First-principles data

## CoCp(CO)2 adsorbed on Si(111), with one H on each top Si atom, undissociated, 0.87 molecules/nm²
RPBE-D3//r2SCAN+rVV10 results
remark: not checked against measurements
adsorption energy E_ads (negative = exothermic): -0.38 eV

## CuAu-I ordered InGaAs2 [P-4m2], Cu on Ga's site, an ordered alloy, in its lowest form at each charge
HSE06 hybrid DFT results
remark: not checked against measurements
relaxation volume in charge state -1 with the Fermi level at the valence band maximum: -5.3 Å³
trace of the relaxation volume tensor for q = -1, E_F at the CBM: -22.0 Å³
slope of defect formation energy vs. (001) biaxial tensile strain, charge state -1, Fermi level at VBM: -4 meV/%
sensitivity of the formation energy to tensile strain along [100] of the tetragonal unit cell with transverse directions stress-free, charge state -1, E_F = VBM: -2 meV/%

## splitting of adsorbed CHCHCHCH into adsorbed CHCHCCH and one hydrogen adatom on the silicon-terminated (10-11) plane of hexagonal MoSi2
optB88-vdW//rev-vdW-DF2 results
remark: the same calculation in rev-vdW-DF2 missed its lab check
activation energy from the adsorbed reactant: 0.90 eV

## HCl on pristine cubic (bixbyite) Y2O3(111), undissociated, 0.52 molecules/nm²
RPA@PBEsol//r2SCAN+rVV10 results
remark: not checked against measurements; at best metastable, as a reacted form is lower in r2SCAN+rVV10
adsorption energy E_ads (negative = exothermic): -0.32 eV

## the reaction Ti(CH3)Cl3(g) + 7/6 Si3H8(g) → TiSi2(s) + 3/2 SiCl2(g) + 25/6 H2(g) + CH4(g)
ωB97M(2) with measured sublimation enthalpies and rev-vdW-DF2's formation energy of the solid results
remark: the same calculation in ωB97M-V missed its lab check
ΔH_r at 298 K: -0.12 eV

## an isolated pair of neutral F and K atoms, lowest electronic state found, classical scattering by the repulsive part of the potential, F striking K at rest, by laboratory energy
scalar-relativistic r2SCAN results
remark: not checked against measurements
nuclear stopping cross section per target atom at a projectile energy of 149 eV: 145 eV Å²
nuclear stopping cross section per target atom at a projectile energy of 446 eV: 251 eV Å²
nuclear stopping cross section per target atom at a projectile energy of 1486 eV: 388 eV Å²
nuclear stopping cross section per target atom at a projectile energy of 4458 eV: 464 eV Å²

## monoclinic hafnium oxide, complex of F replacing O and C replacing O, global-minimum configuration found for each charge state
HSE06 hybrid DFT results
remark: the pair may not be bound; the supercell may bias an open shell's anisotropy; not checked against measurements
ΔE^f (q = +4, E_F = E_v, hydrostatic, ΔV/V_0 = -1.5%): 7 meV
ΔE^f (q = +4, E_F = E_v, hydrostatic, ΔV/V_0 = +1.5%): -78 meV
strain-induced shift in formation energy under -2% in-plane biaxial strain on (001), q = +4, E_F = E_VBM: -92 meV
strain-induced shift in formation energy under +2% in-plane biaxial strain on (001), q = +4, E_F = E_VBM: -239 meV
strain-induced shift in formation energy for charge state q = +4 with E_F at the valence band maximum, uniaxial stress along [100], ε = -1%: -75 meV
strain-induced shift in formation energy for charge state q = +4 with E_F at the valence band maximum, uniaxial stress along [100], ε = +1%: 56 meV

## the reaction CO* → C* + O* on Mo(110) precovered with 10.7 O per nm², 1.12 nm² cell
harmonic transition-state theory on RPBE//rev-vdW-DF2 results
remark: the layer has a lower arrangement that the search missed; the layer rearranges into a higher form than its reference, and a lower one may exist; any barrier to entering the layer is left out
log10 of the reactive sticking probability at 300 °C, assuming no blocking by the layer: -7.7

## stack of two antiparallel SnS2 monolayers slipping from the AbC AcB to the AbC BaC stacking sequence, biaxially strained by +2%, stacking written from the bottom layer up, anion sites capitalized
r2SCAN+rVV10 results
remark: not checked against measurements
shear domain-wall energy per unit length in the FK model: 0.735 eV/nm
γ_DW (tensile, Frenkel-Kontorova): 1.185 eV/nm
Frenkel–Kontorova width of a tensile-type domain wall: 5.69 nm

## polar orthorhombic (Pca21) ZrO2 with Sr on 3.12% of the cation sites and compensating vacancies on 1.56% of the O sites, stress-free, one quasi-random Zr31SrO63 cell, uniform polarization reversal through the tetragonal structure
HSE06 on r2SCAN+rVV10 geometries results
remark: not checked against measurements
polarisation switching barrier: 34.9 meV per formula unit

## perovskite SrTiO3 with 1 Hf for Ti in 4 formula units, (110) film at -2% biaxial strain, space group P1, pseudocubic axes a ≤ b, single domain at 0 K and fixed strain
DFT-LDA results
remark: the same calculation in r2SCAN+rVV10 missed its lab check; for one orientation of the dopants; the cell is polar, so this may be a frozen ferroelectric's response; omits the quantum motion that keeps real SrTiO3 non-polar
average static permittivity ⟨ε_s⟩: 151
static out-of-plane permittivity: 110
static ε_r (E ∥ a): 132
static permittivity in the b direction: 152
ε_c(0): 168

## polar orthorhombic (Pca21) ZrO2 with Ce on 6.25% of the cation sites, with the dopants filling adjacent cation planes in turn, normal to the polar phase's c axis, stress-free, Zr30Ce2O64 cell
r2SCAN+rVV10 results
remark: not checked against measurements
VRH bulk modulus: 208 GPa
G_H: 104 GPa

## β-phase Si3N4 (0001) surface with areal densities of 6.0 NH2/nm² and 6.0 NH/nm², band of the rock of SiH3 bonded to N (mixed with the skeletal bend at Si bonded to four N; the higher in wavenumber of 2 such; one mode per cell) at the reacting site after the step N-H* + SiH3(NiPr2) → N-SiH3* + HNiPr2, supercell cross-section 1.5 nm²
r2SCAN+rVV10 results
remark: not checked against measurements; the product may have lower forms
integrated IR absorption intensity per cell, polarised along the surface normal: 13 km/mol

## As substituting for Si at the Σ9 (221)[1-10] symmetric tilt grain boundary in fluorite CoSi2, on a Si site at a distance of 2.8 Å from the grain boundary plane, 1 solute atom per 1.27 nm² of boundary
r2SCAN meta-GGA results
remark: not checked against measurements
ΔE_seg from a substitutional site in bulk CoSi2 (negative = attractive): -0.05 eV

## Cl on O's site in amorphous In-Ga-Zn oxide (In:Ga:Zn = 1:3:6), at an O site originally bonded to Ga at 1.83 Å, Zn at 1.94 Å, Zn at 1.94 Å, Zn at 2.40 Å, Fermi level at the conduction band minimum, against ½Cl2 and ½O2
HSE06 hybrid DFT results
remark: a learned potential made the glass; not checked against measurements; one site in one model
E^f (q = +1): 2.40 eV

## hydroxylated monoclinic ZrO2(-111), with 4.5 bridging OH per nm², after adsorbing 1.5 HF per nm², 1.33 nm² cell
r2SCAN+rVV10 results
remark: a rebuilt layer, which a real surface needn't reach
average Bader charge, before surface modification, on surface O atoms that receive 1 added H: -1.26 e
⟨q_Bader⟩ after modification, surface O coordinated by 1 added H: -1.23 e
mean O–Zr back-bond length before modification, for back bonds that stay intact, surface O bonded to 1 of the added H: 2.366 Å
post-modification average O–Zr back-bond distance (unbroken bonds) at surface O sites with 1 added H: 2.308 Å

## non-crystalline TiO2 with 4.1 surface OH groups per square nanometer, bis(cyclopentadienyl)ruthenium adsorbed, simulation cell cross-section 1.46 nm²
optB88-vdW//r2SCAN+rVV10 results
remark: not checked against measurements; one patch of a glass that a learned potential made
adsorption energy for molecular (undissociated) adsorption, negative if favourable: -1.19 eV

## gas-phase dissociation Ni(CO)3(CNMe)⁺ → Ni(CO)3⁺ + CNMe, CNMe: methyl isocyanide
ωB97M-V//ωB97X-D3(BJ) results
remark: not checked against measurements; far from the other functionals; the double hybrid and the other functionals disagree
reaction energy for dissociation at 0 K: 1.85 eV

## aqueous conversion of [Ce(OH)3(H2O)3] (distorted octahedral, doublet) to [Ce(OH)3(H2O)] (tetrahedral, doublet), equation balanced using liquid H2O
PBE0-D3(BJ)/SMD//B3LYP-D4 with no outer waters results
remark: not checked against measurements
standard Gibbs energy difference (products − reactants) at 25 °C: -4.6 kJ/mol

## α-quartz silica, complex of F replacing O and As replacing Si, charge -1, spin 1/2, about C1 symmetry, nucleus: Si with 4 O at 1.60 to 1.63 Å, 3.0 Å from the atom with the most spin
r2SCAN on HSE06 geometries results
remark: this charge is never the stable one
∫(ρ↑ − ρ↓) dV over the atom's Voronoi cell: 0.002 electrons

## tungstenite (tungsten disulfide) [P6_3/mmc], Y replacing W
DD-RSH-CAM results
remark: the carriers may be the host's own; this method missed its lab check
(-1/-2) thermodynamic transition level above the valence band edge: 0.98 eV
(-1/-2) thermodynamic transition level below the conduction band edge: 0.64 eV

## thermal ALD of ruthenium on (0001)-oriented ruthenium by sequential exposure to Ru(dmpd)2 and N2O, doses: 10 Pa for 2 s then 100 Pa for 10 s, with 5 s purges, dmpd: 2,4-dimethylpentadienyl
a mean-field microkinetic model on rev-vdW-DF2 (worse than guessing on published processes) results
remark: this model missed its lab check; the model has no sink for the precursor's carbon, so any that stays limits growth; self-limited growth, with solid C favoured
net growth per cycle of ruthenium at a deposition temperature of 300 °C: 1.1 atoms/nm²

## gas-phase EI fragmentation FSO3H + e⁻ → [HOSFO]⁺ + O + 2e⁻, parent molecule: fluorosulfonic acid
B2GP-PLYP-D3(BJ)//ωB97X-D3(BJ) results
remark: not checked against measurements
minimum energy thermochemically required for the reaction at 0 K: 15.44 eV

## amorphous In-Ga-Zn oxide (In:Ga:Zn = 4:2:3), Zn atom (neighbours O at 1.90, 1.90 and 2.07 Å; nearest metal In at 2.89 Å; 2.14 Å from the defect) at an O vacancy (charge +1; the missing O was bonded to 1 In, 1 Ga and 1 Zn; nearest metals In at 1.5 Å, Zn at 2.1 Å, Zn at 2.8 Å, Ga at 3.2 Å and Ga at 3.4 Å)
r2SCAN meta-GGA results
remark: a learned potential made the glass; this form is never the stable one in HSE06
s-projected atomic spin population (PAW sphere): 0.012 electrons
on-site p spin magnetisation within the PAW radius: 0.019 electrons
d spin density integrated over the atom's PAW sphere: 0.011 electrons